- C4 O1 Sc6 (space group No. 12), He at an interstitial site: r2SCAN meta-GGA (remark: in a cell of 22 atoms) binding energy of one added He atom -0.49 eV, volume that one added He atom takes up 2.1 Å³